At the DFT-PBEsol level, ordered Ga0.4Al0.6N [I4/mmm] shows a volume of 9 Å³/atom.
At the DFT-PBEsol level, GaTlCl3F3 [P1] shows a formation energy of -1.5 eV/atom.